Simulation summary

Q: What does r2SCAN give for interstitial H in zinc-blende GaSb (space group F-43m) (charge +1, atom: Sb with 1 H at 1.76 Å and 3 Ga at 2.67 Å, 1.8 Å from the defect)?
A: The ground-state partial charge on antimony from Bader analysis is 0.07 e and the Bader charge difference Δq of Sb (defective minus pristine crystal) is 0.38 e.